hexagonal WSeTe (space group P6<sub>3</sub>mc) | rev-vdW-DF2 | energy of formation -0.27 eV/atom